Relaxed structures from a DFT study of Ge on Si's site near the interface of HfO2/SiO2 on Si(001)

They can include metastable forms and reference structures, such as a clean host or a free molecule. Learned potentials proposed many of the starting structures, and made any amorphous part.

A periodic cell (GeH8Hf66O260Si243, charge -1, net moment 1 μB), relaxed in HSE06:
578
Lattice="10.8885 10.8885 0 -10.8885 10.8885 0 1.0762 -0.3654 37.9438" pbc="T T T"
O -2.559 8.108 0.22
O -8.027 13.612 0.167
O 2.865 13.612 0.17
O -2.559 18.999 0.22
Si -1.417 9.262 0.262
Si -6.85 14.737 0.287
Si 4.041 14.736 0.288
Si -1.415 20.151 0.258
Si 1.603 1.724 0.425
Si 2.013 7.049 0.37
Si -6.772 9.388 0.425
Si 4.115 9.386 0.423
Si 1.606 12.613 0.429
Si 2.016 17.938 0.366
Si -3.679 6.969 0.499
Si -3.676 17.858 0.5
Si -1.701 3.572 0.618
Si -3.374 12.682 0.58
Si 7.515 12.681 0.576
Si -1.699 14.459 0.621
Si 0.255 8.147 1.543
Si 0.257 19.035 1.539
Si -8.048 10.941 1.621
Si 2.843 10.94 1.622
Si 3.036 5.461 1.715
Si -5.243 8.194 1.748
Si 5.646 8.194 1.745
Si -2.393 10.903 1.714
Si 8.496 10.903 1.711
Si -5.206 13.672 1.66
Si 5.684 13.67 1.66
Si 3.037 16.35 1.714
Si -2.568 5.384 1.801
Si -2.566 16.273 1.802
Si 0.111 2.763 1.857
Si 0.113 13.651 1.859
Si -1.09 6.794 2.99
Si -9.35 9.532 2.993
Si 1.539 9.533 2.994
Si -3.842 9.572 3.044
Si 7.046 9.573 3.041
Si -6.606 12.268 2.975
Si 4.284 12.267 2.976
Si -1.088 17.684 2.99
Si 1.571 4.16 3.064
Si -6.537 6.801 3.122
Si 4.352 6.802 3.12
Si 1.573 15.049 3.065
Si -1.095 1.292 3.189
Si -3.954 4.108 3.157
Si -1.094 12.18 3.19
Si -3.954 14.998 3.156
Si -2.529 2.71 4.431
Si 0.225 5.492 4.433
Si -7.966 8.192 4.379
Si -2.47 8.166 4.363
Si 2.924 8.193 4.378
Si -5.245 10.919 4.377
Si 5.644 10.918 4.377
Si -7.948 13.631 4.37
Si -2.528 13.599 4.429
Si 2.942 13.631 4.371
Si 0.226 16.381 4.433
Si -2.47 19.056 4.361
Si -5.234 5.47 4.531
Si -10.619 10.837 4.488
Si 0.271 10.837 4.489
Si -5.234 16.361 4.529
Si -6.591 9.547 5.75
Si 4.299 9.547 5.749
Si -1.144 4.095 5.762
Si 4.263 4.086 5.791
Si -3.817 6.838 5.794
Si 1.58 6.849 5.769
Si -1.138 9.499 5.785
Si -9.27 12.264 5.776
Si -3.894 12.256 5.77
Si 1.62 12.263 5.778
Si 6.993 12.255 5.772
Si -1.143 14.984 5.761
Si 4.264 14.972 5.796
Si -3.818 17.729 5.792
Si 1.58 17.737 5.772
Si -1.14 20.388 5.785
Si 0.227 2.734 7.119
Si 2.922 5.478 7.122
Si -5.212 8.197 7.124
Si 5.676 8.198 7.124
Si -7.922 10.913 7.147
Si -2.51 10.89 7.098
Si 2.968 10.911 7.148
Si 8.377 10.891 7.101
Si -5.236 13.626 7.125
Si 0.227 13.622 7.118
Si 5.649 13.621 7.132
Si -2.482 16.343 7.149
Si 2.923 16.366 7.125
Si -2.481 5.453 7.154
Si 0.222 8.163 7.154
Si 0.219 19.052 7.154
Si -1.158 1.368 8.46
Si -3.874 4.086 8.484
Si 1.572 4.124 8.475
Si -6.578 6.816 8.475
Si -1.128 6.813 8.523
Si 4.31 6.815 8.472
Si -9.304 9.537 8.482
Si 1.589 9.534 8.484
Si -3.846 9.554 8.485
Si 7.041 9.555 8.488
Si -6.56 12.278 8.505
Si -1.158 12.256 8.457
Si 4.326 12.271 8.516
Si -3.873 14.978 8.482
Si 1.574 15.008 8.476
Si -1.132 17.7 8.522
Si -2.524 2.714 9.841
Si 2.97 2.798 9.816
Si -5.226 5.452 9.843
Si 5.665 5.457 9.842
Si -7.919 8.192 9.838
Si 2.97 8.184 9.842
Si -5.176 10.928 9.848
Si 0.186 10.876 9.807
Si 11.073 10.877 9.811
Si -2.522 13.604 9.836
Si 2.963 13.678 9.827
Si 0.224 5.449 9.876
Si -2.505 8.186 9.859
Si 8.381 8.186 9.861
Si 5.71 10.917 9.86
Si 0.224 16.336 9.87
Si 1.579 1.393 11.047
Si 1.57 12.272 11.061
Si -1.192 4.094 11.185
Si 4.332 4.12 11.249
Si -3.883 6.824 11.194
Si 1.605 6.828 11.203
Si 7.002 6.828 11.2
Si 4.375 9.53 11.185
Si 9.722 9.546 11.245
Si -6.516 9.554 11.171
Si -1.164 9.551 11.241
Si -1.185 14.976 11.18
Si 1.603 17.718 11.192
Si -3.845 12.261 11.268
Si 7.044 12.255 11.274
Si 4.331 15 11.253
Si 0.196 2.666 12.41
Si -7.899 10.998 12.376
Si 2.983 10.972 12.375
Si 0.184 13.545 12.428
Si -2.534 16.362 12.545
Si -2.547 5.471 12.562
Si 2.989 5.529 12.592
Si -5.185 8.201 12.592
Si 0.235 8.185 12.553
Si 5.704 8.183 12.63
Si -5.195 13.64 12.635
Si 5.693 13.628 12.643
Si 2.98 16.415 12.58
Si 0.245 19.074 12.552
Si -2.535 10.867 12.672
Si 8.349 10.855 12.681
Si 1.552 4.056 13.684
Si -9.198 9.627 13.711
Si 1.681 9.614 13.721
Si 1.561 14.93 13.685
Si -1.146 6.834 13.9
Si -6.595 12.233 13.906
Si -1.104 12.227 13.931
Si 4.302 12.191 13.895
Si 9.809 12.22 13.897
Si -1.126 17.702 13.889
Si -6.619 6.953 13.997
Si -3.866 15.039 14
Si 7.009 15.028 14.023
Si 4.273 6.926 14.05
Si -3.86 9.494 14.11
Si 7.034 9.481 14.145
Si 0.064 5.202 15.03
Si 2.656 13.398 15.036
Si 0.071 16.065 15.034
Si 0.587 0.202 15.136
Si 2.639 2.547 15.063
Si -2.143 2.979 15.148
Si 0.574 11.084 15.14
Si -7.561 8.817 15.165
Si 3.286 8.781 15.202
Si -5.752 10.433 15.184
Si 5.116 10.401 15.216
Si -2.177 13.885 15.182
Si -5.043 5.813 15.293
Si 5.88 5.782 15.33
Si 8.295 7.838 15.44
Si -2.631 7.866 15.435
O 1.584 1.413 15.58
O -1.032 4.103 15.608
O 1.578 12.295 15.565
O -1.031 14.978 15.631
O -3.81 6.785 15.728
O 7.102 6.777 15.743
H 0.847 5.821 16.12
H 0.876 16.698 16.099
O 3.057 3.364 16.4
O 3.12 14.176 16.379
O 0.338 10.269 16.539
O 8.229 13.095 16.49
O -2.803 13.185 16.515
O 0.356 21.14 16.525
H -5.476 10.845 16.589
H 5.389 10.846 16.611
O 2.486 8.648 16.655
O -8.298 8.732 16.651
O 5.054 16.439 16.696
O 5.187 5.426 16.755
O -1.969 8.138 16.916
O -1.874 18.94 16.907
Si 1.304 9.382 17.518
Si 1.356 20.28 17.491
O 6.567 14.65 17.655
Si 7.886 13.751 17.932
Si 2.655 14.247 17.928
O -0.737 16.746 17.907
Si 2.609 3.44 17.955
O -0.815 5.986 17.963
O 1.14 14.851 18.038
O 1.103 4.069 18.085
Si -3.011 13.656 18.054
O -4.343 14.571 18.096
Si 5.341 15.623 18.058
Si -0.957 18.332 18.114
O 0.466 19.093 18.122
Si 5.34 4.757 18.214
Si -1.105 7.563 18.178
O 0.327 8.308 18.218
O -1.624 3.569 18.425
O -1.586 14.33 18.473
O 2.657 1.953 18.56
O 3.845 4.256 18.631
Si -0.358 4.579 18.639
O 2.693 12.784 18.573
O 3.898 15.078 18.581
Si -0.309 15.347 18.622
O -8.918 10.307 18.669
O 2.013 10.273 18.655
O -3.415 12.398 18.959
O 7.356 12.673 18.968
O -4.934 5.601 19.275
O 5.854 5.752 19.393
Si 2.071 11.644 19.52
Si -8.842 11.698 19.507
O -1.916 7.781 19.59
O -1.65 18.52 19.569
O 0.533 1.295 19.858
O 0.545 12.098 19.866
O -4.274 10.087 19.951
O 6.605 10.406 19.995
O -0.195 4.801 20.216
Si -3.374 11.424 20.239
O -0.103 15.598 20.19
Si 7.428 11.782 20.301
O -1.785 11.099 20.424
O 9.013 11.431 20.455
Si -4.529 5.234 20.803
O -7.992 11.529 20.858
O 2.903 11.486 20.872
Si -0.522 1.127 21.046
Si -0.509 11.853 21.043
Ge -4.535 16.006 20.973
O -3.094 4.567 21.08
O -2.961 15.276 21.057
Si -1.722 8.017 21.192
Si -1.772 18.642 21.164
Hf -4.937 8.826 21.301
O 5.209 15.163 21.43
O -4.517 6.713 21.49
O 7.481 7.745 21.521
O -0.462 8.859 21.528
Hf 6.154 9.337 21.54
O -5.702 14.758 21.452
O -3.826 12.067 21.639
O 6.859 12.504 21.613
O 3.481 5.811 21.69
O 3.104 16.692 21.655
Hf -1.203 4.524 21.834
O -6.804 8.245 21.787
Hf -1.091 15.286 21.813
O -0.979 19.814 21.844
O -0.786 2.496 21.933
O -0.841 13.241 21.883
O 4.424 8.265 22.02
O -3.044 8.627 22.017
O 1.454 18.708 22.033
O -1.635 6.608 22.05
O 1.755 7.772 22.065
O -1.472 17.342 22.13
O 2.715 3.209 22.207
Si 3.859 4.329 22.232
O 2.843 14.062 22.187
Si 3.815 15.333 22.188
O 0.103 11.094 22.334
O 10.988 11.165 22.277
Si 2.908 18.153 22.309
Si 3.204 7.252 22.372
O -5.553 10.279 22.577
O 4.965 10.653 22.675
O 7.437 10.105 22.751
Hf -7.818 11.911 22.788
Hf 3.224 11.927 22.781
Hf 0.736 9.186 23.08
Hf 0.538 20.133 23.105
O 0.365 4.875 23.159
O 0.404 15.644 23.174
Hf -3.341 6.681 23.333
O -8.385 9.974 23.275
O 2.547 9.974 23.349
Hf -3.303 17.47 23.37
Hf -4.35 11.733 23.523
Hf 6.632 11.757 23.485
O -6.057 12.816 23.58
O 1.538 1.813 23.746
O 1.572 12.688 23.715
O 4.838 12.969 23.714
O -4.444 5.055 23.828
O 3.784 15.59 23.835
O -4.44 15.853 23.808
Hf -0.491 1.555 23.946
O 3.809 4.577 23.884
O -2.065 4.913 23.941
Hf -0.439 12.396 23.943
O -5.075 7.637 24.016
O -2.499 12.842 24.012
O 8.412 12.966 23.988
O -2.044 15.703 23.988
O 3.246 18.184 23.986
O 3.385 7.215 24.068
O 5.932 7.554 24.058
Hf -6.533 9.22 24.123
Hf 1.792 3.841 24.18
Hf 4.388 9.262 24.188
Hf 1.861 14.668 24.193
O 0.582 7.804 24.613
O 0.528 18.702 24.626
Hf -0.494 6.045 24.749
O 10.613 10.619 24.726
Hf -0.471 16.88 24.727
O -2.185 7.469 24.794
O -0.257 10.598 24.755
O -2.174 18.291 24.776
O -4.709 10.156 24.885
Hf 5.032 5.915 24.997
O 6.03 10.162 25.009
Hf -3.395 14.461 25.026
Hf 7.462 14.521 25.008
Hf 5.007 16.835 24.981
O -7.221 11.209 25.065
O 3.616 11.249 25.141
O 0.072 3.082 25.258
O 0.103 13.935 25.273
O 1.342 5.481 25.488
O -4.354 12.558 25.523
O 1.356 16.369 25.47
O 6.61 12.559 25.558
Hf -6.392 13.091 25.697
Hf 4.545 13.074 25.721
O 2.671 3.005 25.9
O 2.705 13.897 25.925
O -5.323 14.887 25.943
O 5.562 14.932 25.944
Hf 2.137 7.316 26.016
O -7.221 8.777 26.028
Hf 2.105 18.215 25.986
O 3.656 8.776 26.063
O 6.688 6.247 26.334
O -4.223 6.3 26.331
O 3.741 6.033 26.517
O -2.314 9.771 26.532
O 8.578 9.758 26.497
O 3.718 16.944 26.498
O -1.136 6.012 26.624
O -1.114 16.887 26.614
Hf -4.097 10.648 26.742
Hf -2.622 7.593 26.796
Hf 8.274 7.583 26.786
Hf -0.387 10.43 26.792
Hf 10.481 10.435 26.779
Hf 6.78 10.65 26.769
O 1.42 0.78 26.866
O -2.929 3.774 26.911
O 1.236 9.11 26.885
Hf -7.91 10.476 26.908
Hf 2.994 10.486 26.936
O 1.417 11.662 26.92
O -2.928 14.623 26.927
O 1.232 20.013 26.861
O 9.897 12.354 27.042
O -0.992 12.344 27.059
Hf 0.903 2.721 27.158
Hf 0.908 13.601 27.158
O -6.239 11.795 27.343
O 4.709 11.745 27.387
O -4.421 8.834 27.569
O 6.518 8.801 27.596
Hf -4.401 15.795 27.903
Hf 6.471 15.81 27.884
O -0.954 7.936 28.047
O -0.953 18.826 28.028
O 1.916 6.899 28.075
O 1.893 17.791 28.059
O -0.532 3.92 28.212
O -3.666 12.025 28.183
O 7.245 12.022 28.223
O -0.534 14.796 28.218
O 2.212 3.79 28.327
O 2.203 14.681 28.336
Hf -2.041 13.376 28.392
Hf 8.832 13.394 28.373
Hf 3.353 5.473 28.495
O -6.01 14.564 28.481
O 4.88 14.555 28.465
Hf 3.332 16.367 28.478
O -2.905 6.178 28.555
O -2.886 17.051 28.553
Hf -0.954 16.744 28.738
Hf -0.971 5.863 28.755
O -5.714 6.401 28.843
O 5.197 6.389 28.857
O -8.152 9.71 28.867
O 2.736 9.7 28.904
O -0.295 10.326 28.888
O 10.587 10.333 28.867
Hf 0.804 8.511 28.982
Hf 0.796 19.403 28.966
Hf -5.327 12.762 29.201
Hf 5.568 12.761 29.202
O 0.9 1.87 29.369
Hf -5.151 8.334 29.39
Hf 5.759 8.323 29.407
O 0.892 12.763 29.402
O -3.62 14.347 29.422
O 7.268 14.366 29.414
O -5.528 10.481 29.652
O 5.383 10.461 29.679
O -7.19 12.391 29.911
O 3.704 12.384 29.912
O 0.151 6.931 30.124
O 0.145 17.831 30.116
Hf 2.335 2.974 30.204
Hf 2.341 13.86 30.207
O -1.659 12.745 30.286
O 9.244 12.769 30.269
O 2.876 5.107 30.386
O -3.543 8.226 30.386
O 7.363 8.201 30.405
O 2.88 16.005 30.378
Hf -7.325 10.361 30.521
Hf 3.586 10.351 30.539
Hf -0.019 11.368 30.596
Hf 10.862 11.38 30.575
O -1.372 4.643 30.782
O -1.367 15.518 30.783
O -6.503 8.483 30.902
O 4.395 8.464 30.917
O 0.878 9.352 30.899
O 0.889 20.249 30.877
O -5.056 13.367 31.254
O 5.836 13.374 31.254
Hf -2.984 14.12 31.402
Hf 7.902 14.127 31.393
O 1.918 0.845 31.617
O 1.927 11.721 31.63
O 1.047 3.685 31.671
O 1.058 14.578 31.678
Si -3.195 8.416 31.947
Si -0.322 4.488 31.985
Si 7.701 8.406 31.965
Si -0.316 15.376 31.987
O 3.495 3.386 32.071
O -3.828 4.92 32.106
Hf 0.253 7.854 32.139
O 3.502 14.28 32.068
O -3.827 15.803 32.108
Hf 0.26 18.75 32.131
O -1.737 7.851 32.204
O -1.727 18.739 32.223
O 2.384 7.208 32.275
O 7.45 9.95 32.346
O -3.439 9.958 32.339
O -1.024 10.988 32.301
O 9.862 10.983 32.278
O 2.386 18.104 32.265
Hf 2.498 5.184 32.462
Si -6.079 13.478 32.519
Si 4.814 13.483 32.52
Hf 2.505 16.078 32.454
O 0.338 5.805 32.629
O 7.806 12.6 32.644
O 0.341 16.701 32.619
O -7.697 9.839 32.707
O 3.211 9.835 32.723
O -3.087 12.602 32.662
O -4.394 7.593 32.77
O 6.502 7.585 32.788
Si -2.491 11.141 32.943
Si 8.399 11.139 32.933
O -6.663 12.008 32.903
O 4.232 12.012 32.907
O 4.727 5.947 32.97
Hf 4.049 7.946 32.966
Hf -6.842 7.957 32.958
Si -8.17 11.359 33.001
Si 2.73 11.354 33.011
O 4.723 16.845 32.96
O -1.109 3.582 33.109
Si -4.518 5.944 33.108
Si 6.373 5.935 33.115
O -1.101 14.471 33.114
O 0.287 8.702 33.939
O -5.474 14.185 33.859
O 5.417 14.19 33.861
O 0.294 19.591 33.935
O 1.906 0.777 34.327
O 1.916 11.659 34.337
O 2.429 5.207 34.429
O 2.433 16.102 34.422
O -3.709 5.846 34.524
O -3.701 16.718 34.529
O -2.637 10.953 34.568
O 8.262 10.96 34.56
Si -0.904 3.433 34.76
O 3.41 7.623 34.832
Si -0.898 14.317 34.764
O 3.413 18.519 34.823
O 0.617 2.877 35.12
O 0.622 13.761 35.123
O -1.268 4.902 35.316
O -1.633 7.454 35.267
O -2.089 13.385 35.292
O 8.794 13.391 35.29
O -1.26 15.785 35.324
O -1.628 18.338 35.264
O 3.479 2.519 35.359
Si 2.44 6.459 35.443
Si -0.138 8.128 35.37
O 3.482 13.409 35.362
Si -5.787 13.671 35.385
Si 5.105 13.671 35.385
Si 2.445 17.352 35.437
Si -0.135 19.017 35.365
Si 1.949 1.94 35.463
Si -2.414 6.055 35.489
O -4.69 12.458 35.539
O 6.199 12.455 35.534
Si 1.955 12.826 35.468
Si -2.406 16.938 35.491
Si -3.08 12.129 35.577
Si 7.811 12.129 35.573
O 0.934 6.982 35.747
O 0.941 17.875 35.746
O -0.088 9.212 36.613
O -5.461 14.678 36.63
O 5.434 14.675 36.631
O -0.088 20.101 36.609
O 1.871 1.242 36.925
O 2.868 5.898 36.912
O 1.875 12.129 36.93
O 2.877 16.791 36.904
O -3.035 6 36.99
O -3.03 16.887 36.991
O -2.748 11.673 37.083
O 8.143 11.672 37.078
H -0.142 3.638 37.237
H -5.049 9.595 37.16
H 5.835 9.593 37.156
H -0.139 14.523 37.239
O -6.78 7.892 37.9
O 4.106 7.89 37.901
